formula, system, method, 298 K reaction entropy at 1 bar [J/(mol K)], reaction zero-point energy change ΔE_ZPE [kJ/mol]
homogeneous gas reaction in which TiF4 and SnCl4 swap ligands to yield TiClF3 and SnCl3F, -, ωB97X-D3(BJ), 24.7, -0.2
homogeneous gas reaction in which Ti(CH3)Cl3 and SiH2Cl2 swap ligands to yield TiH(CH3)Cl2 and SiHCl3, -, ωB97X-D3(BJ), 12.7, -6.3
the gas-phase protolysis SiBr2(OCH3)2 + CH3OH → SiBr(OCH3)3 + HBr, -, ωB97X-D3(BJ), -15.9, -9.2
"Ru(CH2CHCH2)2 + NH3 → RuH(CH2CHCH2)2(NH2) (gas phase, oxidative addition)", -, ωB97X-D3(BJ), -158.9, 10.3
the gas-phase oxidative addition Ru(C6H6) + PH3 → RuH(C6H6)(PH2), -, ωB97X-D3(BJ) (ωB97X-V for some structures), -152.2, 11.1
homogeneous gas reaction in which HfHF3 and BH3 swap ligands to yield HfH2F2 and BH2F, -, ωB97X-D3(BJ), 15.2, 0.6
gas-phase proton-transfer reaction Al(CH3)2Cl + CH3CH2OH → Al(CH3CH2O)(CH3)Cl + CH4, -, ωB97X-D3(BJ), -30.0, 1.2
the gas-phase abstraction Ti(CH3CH(CH3)O)4 + CH3 → Ti(CH3CH(CH3)O)3(CH3C(CH3)O) + CH4, -, ωB97X-D3(BJ), 0.9, 3.4
gas-phase abstraction Si(CH3)3(N(CH3)2) + O → Si(CH2)(CH3)2(N(CH3)2) + OH, -, ωB97X-D3(BJ), 30.2, -13.6
gas-phase proton-transfer reaction PtCl2(CO)2 + H2O2 → Pt(OOH)Cl(CO)2 + HCl, -, ωB97X-D3(BJ), -9.2, -10.1
homogeneous gas reaction in which W(CH3)3Cl3 and Al(CH3)3 swap ligands to yield W(CH3)4Cl2 and Al(CH3)2Cl, -, ωB97X-D3(BJ), -5.1, 4.8
gas-phase protolysis Mo(N(CH3)2)4 + (CH3)2NNH2 → Mo(CH3N(CH3)NH)(N(CH3)2)3 + HN(CH3)2, -, ωB97X-D3(BJ), -10.7, 4.1
homogeneous gas reaction in which RuF5 and Al(C2H5)3 swap ligands to yield Ru(C2H5)F4 and Al(C2H5)2F, -, ωB97X-D3(BJ), 23.8, 3.5
gas-phase proton-transfer reaction MoOCl2F2 + HF → MoOClF3 + HCl, -, ωB97X-D3(BJ), 8.0, -3.8
"Ir(CH2CHCH2)(CO)2 + SiH4 → IrH(CH2CHCH2)(SiH3)(CO)2 (gas phase, oxidative addition)", -, ωB97X-D3(BJ), -142.8, 10.3
gas-phase abstraction Rh(EtCp)(cod) + OH → Rh(cyclo[CH2CH2CHCHCH2CHCHCH])(EtCp) + H2O, "cod: 1,5-cyclooctadiene", ωB97X-D3(BJ), 18.7, -4.3